Compound; Space group; Case; Functional; Result
Al₂In₂O₃S₃; R3, #146; at a pressure of 15 GPa; MACE-MPA-0 (machine-learned potential); volume 12.8 Å³/atom
Ti₂HfPb₃O₉; Cmmm, #65; at a pressure of 4 GPa; BLYP; calculated smallest direct gap 2.255 eV
Zr₂Hf₃N₅; R-3m, #166; -; MACE-MPA-0 (machine-learned potential); lowest optical phonon at the zone centre (negative if imaginary) 70.64 cm⁻¹
Al₅N₄As; I-4, #82; -; PBEsol; mean electron effective mass 0.33 m_e